Task: estimate the LDA result for Ba₂PtNiSb₂ (P-6m2, hexagonal).
Answer: E_f -0.73 eV per atom

Task: estimate the PET-OMat-S (machine-learned potential) result for YbScRh₂Te₂ (P-4m2, tetragonal) (+1% (001) biaxial strain).
Answer: volume 22.0 Å^3/atom

Task: estimate the HSE06+D3 result for perfluoropentacene (C2/m, monoclinic) (pressure: 4 GPa).
Answer: lowest optical-branch frequency at the BZ center (negative for an imaginary mode) 25.57 1/cm

Q: What does r2SCAN give for Au₂CoSn (P4/mmm, tetragonal)?
A: The electronic density of states near the Fermi level (within about 0.2 eV) is 0.859 states/eV per atom, the average vF is 3.569 10⁵ m/s, the spin polarization near EF is -66.74 % and the maximum site-projected spin moment is 1.974 μ_B.

Task: estimate the MS-PBEl result for ZrTiNi₂Au₂Al₂ (P3m1, trigonal).
Answer: E_f -0.64 eV per atom

Q: What does BEEF-vdW give for SrPd₄O₈ (R-3m, rhombohedral) (-3% (0001) biaxial strain)?
A: The volume is 15.2 Å^3/atom.

Task: estimate the PBEsol result for Rb₂KAu₃Bi₂ (R-3m, rhombohedral).
Answer: CBM effective mass 0.24 m₀

Task: estimate the SCAN+rVV10 result for CaInSn₄ (Immm, orthorhombic).
Answer: volume 27.0 Å^3/atom